* perovskite-phase CaTiO₃ with La occupying 3 of the Ca sites and Al occupying 3 of the Ti sites in 8 formula units, one stress-free quasi-random supercell, space group: P1, pseudocubic axes: a ≤ b ≤ c, single domain, temperature: 0 K, strain: fixed: r2SCAN+rVV10 with PBEsol's Born charges and ε∞ (remark: this method missed its lab check; the perovskite cell's tilts and polarity may come from its cation order; the cell is polar, so this may be a frozen ferroelectric's response; r2SCAN+rVV10 overestimates undoped CaTiO3's permittivity) lowest principal value of the static dielectric constant κ 42.3, middle eigenvalue of the static dielectric tensor 67.4, largest principal static dielectric constant 81.6
* interstitial Li atom in densified a-SiO₂, ground-state site in each structural model, averaged over models: PBEsol on r2SCAN geometries (remark: not checked against measurements; the glass is a bond-switching model; charge or spin leaves the guest in some cells) trap level E_t − E_v (+/0) 4.95 eV
* dried amorphous SiO₂ surface with strained, exposed Si and a free OH density of 1.4 nm⁻², O atom (in C3H9HfO3; bonded to C and Hf, and to Si of the surface) of reacted Hf(OMe)4 (split into C3H9HfO3 (on O and Si) and CH3O (on Si)), coverage = 0.69/nm2: r2SCAN ΔSCF on r2SCAN+rVV10 geometries (remark: its lab check passed, but had no case like this; one small patch, and a learned potential made the glass; the surface is metastable, as it has a lower form; other products may be lower) E_B(O 1s) (adsorbate-free surface E_vac = 0, calibrated to one experimental line) 539.08 eV, O 1s chemical shift referenced to the substrate's own O 1s line 0.91 eV, initial-state part of BE(O 1s) − BE(substrate O 1s) 1.05 eV, O 1s core-level shift from the substrate line (final-state part only) -0.14 eV
* amorphous HfO2 with 6.7 OH per nm², reaction [CH3O3S]* + HfCp(NMe2)3 → NMe2* + [CH3O3S]Hf(C5H5)(NMe2)2* (HfCp(NMe2)3 = (cyclopentadienyl)tris(dimethylamido)hafnium) at a full inhibitor layer of methanesulfonic acid (bound by MeSO3H + OH* → CH3SO3* + H2O; 4.2 per nm²), less one molecule per cell,, 1.19 nm² cell, gas at 10 Pa: transition-state theory on ωB97M-V//r2SCAN+rVV10 (remark: not checked against measurements; from a constrained structure, not a true saddle; one patch of a glass that a learned potential made; the product can fall back, so it assumes a further step that takes 1 s; the reference layer relaxed to a lower form; with estimated vibrations) base-10 logarithm of the per-site net rate in s⁻¹ at 150 °C, assuming no competing reactions -16.3, base-10 logarithm of the per-site net rate in s⁻¹ at 250 °C, assuming no competing reactions -14.6, base-10 logarithm of the per-site net rate in s⁻¹ at 350 °C, assuming no competing reactions -14.7
* CCHCHCHCO/Rh(111): rev-vdW-DF2 (remark: this method missed its lab check) ΔE_form with CH₄, H₂O and H₂ gases as the energy reference 5.01 eV
* reaction MoS₃(g) + e⁻ → MoS₂⁺(g) + S⁻(g) + e⁻: r2SCAN-D4//ωB97X-D3(BJ) (remark: not checked against measurements; the double hybrid and the other functionals disagree) E_th (thermochemical, 0 K) 10.36 eV
* charge-compensated Be-doped tetragonal ZrO₂ (P42/nmc) with Be on 3.12% of cation sites and vacancies on 1.56% of O sites, fully relaxed, single Zr₃₁BeO₆₃ SQS: r2SCAN+rVV10 (remark: this method missed its lab check) energy above the polar orthorhombic phase (Pca2_1) -4.7 meV per formula unit
* C in-diffusion at Si-terminated Mo₃Si(110), 1.5 × 10¹⁴ C atoms/cm², migration from the most favorable site no deeper than 2.15 Å to the most favorable one 2.15–4.3 Å deep: r2SCAN+rVV10 + harmonic transition-state theory on rescaled rev-vdW-DF2 geometries and vibrations (remark: not checked against measurements) log₁₀ rate constant (s⁻¹) at 200 °C -5.7, log₁₀ rate constant (s⁻¹) at 300 °C -2.5, log₁₀ rate constant (s⁻¹) at 400 °C -0.2
* O-covered Ir(111) (0.25 ML, fcc sites, 2×2), O atom (in CO; bonded to C) of reacted Mo(CO)6 (split into C5MoO5 (on Ir and O) and CO (on Ir)), coverage = 0.98/nm2: r2SCAN on r2SCAN+rVV10 geometries (remark: other products may be lower) Bader atomic charge q(O) in the electronic ground state -1.09 e, QTAIM charge of O in the presence of the core hole, including the hole's charge -0.72 e, increase in the adsorbate's Bader electron population with the core hole (an overestimate of the charge transfer) 0.93
* clean amorphous InGaZnO₄ surface after O-to-S exchange at 3.4 sites per nm², reaction O(surface) + 1/2 S2(g) → S(surface) + 1/2 O2(g), simulation cell with a 1.16 nm² cross-section parallel to the surface: RPBE//r2SCAN+rVV10 (remark: not checked against measurements; one patch of a glass that a learned potential made) average ΔE of reaction over the coverage range from zero to the present coverage 0.49 eV
* Nb substituting for Hf in free-standing monolayer 1T-HfSe₂: rev-vdW-DF2 (remark: a lower bound, as the guest's own compounds aren't counted; not checked against measurements) ΔE_f, neutral charge state, Hf-rich, Nb supplied by bcc Nb 2.11 eV, ΔE_f, neutral charge state, Se-rich, Nb supplied by bcc Nb -1.72 eV
* an isolated pair of neutral Ti and Re atoms, lowest electronic state found, relative to the separate atoms: scalar-relativistic Hartree-Fock (remark: not checked against measurements) interatomic potential energy U(r) at r = 0.7 Å 661.5 eV, interatomic potential energy U(r) at r = 0.8 Å 379.7 eV, interatomic potential energy U(r) at r = 0.9 Å 222.6 eV
* amorphous InGaZnO_x (In/Ga/Zn molar ratio 1/2/1), O atom (of a hydroxyl; neighbours Ga at 1.87 Å (which has 4 O), Zn at 1.98 Å (4 O); H at 0.987 Å; 0.99 Å from the defect) at interstitial H (charge +1; as a hydroxyl; nearest metals Zn at 2.4 Å, Ga at 2.4 Å, In at 2.4 Å, Ga at 2.8 Å and In at 2.8 Å): LAK with a full core hole on r2SCAN geometries (remark: such values missed their lab check; a learned potential made the glass) O K-edge XAS onset shift vs. the same atom in the defect-free structure 1.89 eV, defect-induced shift of the same atom's O K-edge absorption centroid 1.00 eV
* β-Ga₂O₃:W (C2/m) with [W] = 1.6×10²¹ cm⁻³ (4.17% of the Ga sites), ordered array of neutral impurities, 6 nearest-neighbor O, pure host's r2SCAN lattice, local symmetry C_s, spin-orbit coupling neglected: TASK on r2SCAN geometries (remark: not checked against measurements) calculated mean energy of the lowest majority-spin impurity band in the gap (above the valence band edge) 3.44 eV, calculated bottom of the lowest majority-spin impurity band in the gap (above the valence band edge) 3.38 eV, calculated top of the lowest majority-spin impurity band in the gap (above the valence band edge) 3.47 eV, occupied fraction of the lowest majority-spin defect band in the energy gap 100 %, share on W of the lowest majority-spin impurity band in the gap 81 %, share on W's neighbors of the lowest majority-spin impurity band in the gap 9 %
* gaseous ZnEt(vinyl), name: ethyl(vinyl)zinc: CCSD(T)//ωB97X-D3(BJ) (remark: not checked against measurements) VIE 9.13 eV, adiabatic ionization energy 8.60 eV
* the gas-phase reaction WMe5 → WMe4 + Me: r2SCAN-D4//PBE0-D3(BJ) BDE at 298 K 155.1 kJ mol⁻¹